DFT results

Task: estimate the rev-vdW-DF2 result for RuH2(PF3)3* dissociation to RuH(PF3)3* + H* over the Ru/Si-terminated CsCl-type RuSi(110) slab.
Answer: Ru-H distance in the transition state (breaking bond) 2.24 Å, magnitude of the transition state's imaginary frequency (rigid slab) 351 cm-1, net Bader charge on the adsorbate in the transition state -0.36 e and zero-point correction to the forward barrier -0.05 eV

Q: What does rev-vdW-DF2 give for RuHF4(a) → RuF4(a) + H(a) on the Al-terminated (100) face of RuAl?
A: The Ru-H distance in the transition state (breaking bond) is 1.96 Å, the magnitude of the transition state's imaginary frequency (rigid slab) is 665 cm-1, the net Bader charge on the adsorbate in the transition state is -3.17 e and the zero-point correction to the forward barrier is -0.03 eV.